With PBEsol, we obtain for Al2 Ni1 in P-3m1, No. 164 (-1.6% uniaxial strain parallel to [0001]) a cell parameter a of 2.792 Å, a unit-cell edge length c of 5.950 Å, a ρ_calc of 4.658 g/cc, a mean distance to the closest neighbouring atom of 2.438 Å, a shortest Al–X distance (X in the first shell) of 2.438 Å and a d_max from Al to its first coordination shell of 2.438 Å.

With PBEsol, we obtain for Co6 Ni1 Ru1 in Pm, No. 6 a spin polarization around the Fermi energy of -36.97 % and a largest local spin magnetic moment μ_spin of 1.660 μB.

With PBEsol, we obtain for HfZr2TiO8 in P2/m (+1% biaxial strain in the (001) plane) a strain energy Es of 2.228 meV/atom and an average in-plane stress (tensile positive) of 2.955 GPa.

With PET-OMAD-S (machine-learned potential), we obtain for SnGe4Se3Te2 in R3m a mean atomic volume of 24.5 Å³/atom.

Calculations on Co3 Ir3 Mo1 Ti1 in P-4m2, No. 115 with MACE-MPA-0 (machine-learned potential) yield a stiffness matrix element C44 of 166.2 GPa, a Voigt-Reuss-Hill Poisson ratio ν_VRH of 0.276, a longitudinal wave speed cL in a polycrystal of 5.726 km/s, a transverse acoustic velocity vT in polycrystalline form of 3.187 km/s and an elastic Debye temperature θD of 445.9 K.

Calculations on As2 Mn2 Sr1 in P-3m1, No. 164 with PBE (remark: doubtful) yield an electronic density of states near the Fermi level (within about 0.2 eV) of 0.239 states/eV per atom.

Calculations on Ge1 Si3 Zr4 in P2/m, No. 10 with PET-OMat-S (machine-learned potential) yield a lowest zone-center optical phonon frequency (negative if imaginary) of -109.0 cm^-1.

With PBEsol, we obtain for Cu1 S3 Ta1 in Pnma, No. 62 (ε_biax = +2% in the (001) plane, all other strains zero) (remark: doubtful) an average in-plane stress (tensile positive) of 2.598 GPa.

With PBEsol, we obtain for Cd2Mg2S3Se in P3m1 a calculated E_gap of 1.74 eV.

With optB88-vdW, we obtain for Al3 Ni1 Pt1 in P3m1, No. 156 (-0.5% (11-20) biaxial strain) an electronic density of states near the Fermi level (within about 0.2 eV) of 0.208 states/eV per atom.

Calculations on As1 Br1 Cd2 in P3m1, No. 156 with MACE-MPA-0 (machine-learned potential) (remark: without LO-TO splitting) yield a highest optical phonon frequency at Γ of 203 cm^-1.

Calculations on Hf2 La1 Na1 O6 in Fm-3m, No. 225 with r²SCAN yield a calculated E_gap of 3.23 eV.